| crystal | space group | functional | remark | E_form [eV per atom] | expt. |
|---|---|---|---|---|---|
| β-silicon carbide | - | WC | - | -0.27 | formation enthalpy = -66.9 kJ/mol (cubic, 298 K) |
| monoclinic TaWN2 | Cm, monoclinic | PBE | doubtful: it includes the strain energy of another functional's geometry | -0.39 | - |
| tetragonal In2AsSb | P-4m2, tetragonal | r2SCAN | - | 0.00 | - |
| hexagonal Ta2NbC3 | P-6m2, hexagonal | LDA | doubtful: it includes the strain energy of another functional's geometry | -0.21 | - |
| Ge2STe | P4/mmm | PBE | - | -0.05 | - |
| Cs3YBr6 | Fm-3m | PBEsol | - | -1.96 | - |
| Hg5STe4 | I4/mmm | PBE | - | 0.01 | - |
| rhombohedral PbHgTe2 | R-3m, rhombohedral | PBEsol | - | -0.18 | - |
| orthorhombic Ni3GeSi | Cmcm, orthorhombic | PBEsol | - | -0.42 | - |
| monoclinic Nb3NiSi4 | Pm, monoclinic | PBEsol | - | -0.51 | - |
| monoclinic Co2Ni2GeSi3 | Pm, monoclinic | PBEsol | - | -0.55 | - |
| PtAgCuAl | Pmmm | PBE | - | -0.35 | - |